{"compound": "orthorhombic ZnSnN2", "space_group": "Pna21, No. 33", "system": "carriers: electrons", "method": "hybrid DFT (HSE06)", "m_e* (HSE06, lightest direction) [m0]": 0.12, "largest principal electron effective mass (HSE06) [m0]": 0.14, "assured HSE06 electron DOS effective mass [m0]": 0.12, "HSE06 Fermi surface complexity factor for electrons": 0.9, "assured Fermi surface complexity factor for electrons from HSE06": 0.9, "minimum same-k energy spacing from the lowest conduction band to the next near the conduction band minimum in HSE06 [eV]": 2.73}